When the (010) surface of Lu3Ru2Ge3 [Cmcm] is calculated with RPBE, the adsorption energy of whole N2 in RPBE is -0.44 eV. When the (111) surface of MoFeP [P4/nmm] is calculated with RPBE, the adsorption energy of whole N2 in RPBE is -0.43 eV. When a (110)-oriented orthorhombic Li₄CaZn surface [Cmmm] is calculated with RPBE, the adsorption energy of whole N2 in RPBE is -1.34 eV. We ran RPBE on a (011̄2)-oriented rhombohedral YScSeS surface [R3m] and found that its adsorption energy of whole N2 in RPBE is -1.34 eV. We ran RPBE on a (001)-oriented orthorhombic NiRh₃ surface [Cmcm] and found that its adsorption energy of whole N2 in RPBE is -0.27 eV. We ran RPBE on the (110) surface of Ru2ZrAl [Fm-3m] and found that its adsorption energy of whole N2 in RPBE is -0.80 eV. When a (100)-oriented L21 Fe₂TiAl surface is calculated with RPBE, the adsorption energy of whole N2 in RPBE is -1.16 eV. When a (131)-oriented orthorhombic CaYNi₄Si₄ surface [Cmmm] is calculated with RPBE, the adsorption energy of whole N2 in RPBE is -0.28 eV. We ran RPBE on a (201)-oriented tetragonal Zr₂Co₂In surface [P4/mbm] and found that its adsorption energy of whole N2 in RPBE is -0.83 eV. We ran RPBE on the (0001) surface of Tc3Co [R-3m] and found that its adsorption energy of whole N2 in RPBE is -0.50 eV. We ran RPBE on a (202̄5)-oriented rhombohedral Y₂Ni₃Ga surface [R3̄m] and found that its adsorption energy of whole N2 in RPBE is -1.13 eV. We ran RPBE on a (010)-oriented orthorhombic La₂RhCu₂ surface [Cmcm] and found that its adsorption energy of whole N2 in RPBE is -0.21 eV. When a (101)-oriented orthorhombic LuRhAl surface [Pnma] is calculated with RPBE, the adsorption energy of whole N2 in RPBE is -0.22 eV. When a (120)-oriented orthorhombic Ta₂FeNiGe₂ surface [Pmn2₁] is calculated with RPBE, the adsorption energy of whole N2 in RPBE is -0.36 eV. We ran RPBE on a (111)-oriented cubic Pa₄Re₇Ge₆ surface [Im3̄m] and found that its adsorption energy of whole N2 in RPBE is -1.12 eV. We ran RPBE on a (001)-oriented tetragonal Ti₄O₅ surface [I4/m] and found that its adsorption energy of whole N2 in RPBE is -0.31 eV.